With r2SCAN, we obtain for Sn3HfLa (space group P6_3/mmc) a colour CIELAB (L*) of 80, a colour CIELAB (a*) of -2, a colour CIELAB (b*) of 5 and a colour CIELAB (C*) of 5.

With r2SCAN, we obtain for ZnCo (space group P4/nmm) a colour CIELAB (L*) of 80, a colour CIELAB (a*) of 0.00, a colour CIELAB (b*) of 4 and a colour CIELAB (C*) of 4.

With r2SCAN, we obtain for Al6ZnAg5 (space group Cmmm) a colour CIELAB (L*) of 91, a colour CIELAB (a*) of 2, a colour CIELAB (b*) of 8 and a colour CIELAB (C*) of 8.

With r2SCAN, we obtain for ZrAgAl2 (space group P4/mmm) a colour CIELAB (L*) of 73, a colour CIELAB (a*) of -1, a colour CIELAB (b*) of -5 and a colour CIELAB (C*) of 5.

With r2SCAN, we obtain for AuIrNb2 (space group P4/mmm) a colour CIELAB (L*) of 80, a colour CIELAB (a*) of 0.00, a colour CIELAB (b*) of 1 and a colour CIELAB (C*) of 1.

With r2SCAN, we obtain for Pd6CuGa5 (space group P2/m) a colour CIELAB (L*) of 76, a colour CIELAB (a*) of 7, a colour CIELAB (b*) of 16 and a colour CIELAB (C*) of 18.

With r2SCAN, we obtain for Y3ScP4 (space group P2/c) a colour CIELAB (L*) of 67, a colour CIELAB (a*) of 0.00, a colour CIELAB (b*) of 1 and a colour CIELAB (C*) of 1.

Calculations on Ca3Au8Sn (space group R3m) with r2SCAN yield a colour CIELAB (L*) of 81, a colour CIELAB (a*) of 4, a colour CIELAB (b*) of 4 and a colour CIELAB (C*) of 5.

With r2SCAN, we obtain for ZnCu4 (space group I4/m) a colour CIELAB (L*) of 89, a colour CIELAB (a*) of 7, a colour CIELAB (b*) of 17 and a colour CIELAB (C*) of 18.

Calculations on Zn5Rh2La4 (space group P2/m) with r2SCAN yield a colour CIELAB (L*) of 80, a colour CIELAB (a*) of 0.00, a colour CIELAB (b*) of 5 and a colour CIELAB (C*) of 6.

Calculations on RuNiMgSi (space group F-43m) with r2SCAN yield a colour CIELAB (L*) of 76, a colour CIELAB (a*) of -2, a colour CIELAB (b*) of 8 and a colour CIELAB (C*) of 8.

With r2SCAN, we obtain for Ir2CoMn (space group I-4m2) a colour CIELAB (L*) of 83, a colour CIELAB (a*) of 1, a colour CIELAB (b*) of -2 and a colour CIELAB (C*) of 2.